r2SCAN+rVV10 run on bare (0001)-oriented ruthenium surface, O atom (bonded to C and Hf, and to Ru of the surface; one of 3 alike) of intact adsorbed Hf(OEt)4, adsorbed at an areal density of 0.63/nm² finished: bond length O-C = 1.42 Å, bond length O-Hf = 2.10 Å, bond length O-Ru (to the surface) = 2.13 Å, height above the adsorbate-free surface's top heavy atom = 2.2 Å